Computed values

At the r2SCAN meta-GGA level, an H atom (neighbours In at 1.87 Å (which has 5 O), In at 2.09 Å (4 O); nearest O at 2.65 and 2.73 Å) at an O vacancy holding one H (charge 0; as H on metal; the missing O was bonded to 1 In, 1 Ga and 1 Zn; nearest metals In at 1.9 Å, Zn at 2.0 Å, Ga at 2.3 Å, In at 2.8 Å and In at 3.5 Å) in amorphous form of InGaZnO4 (remark: not checked against measurements; a learned potential made the glass; it may ionize in a larger cell; this form is never the stable one in HSE06) shows a one-third of the trace of the ¹H hyperfine tensor of 124 MHz, a ¹H hyperfine coupling tensor principal component (smallest in magnitude) of 118 MHz, a ¹H hyperfine interaction along the principal axis of second-strongest coupling of 119 MHz and a ¹H A-tensor principal value (largest by absolute value) of 134 MHz.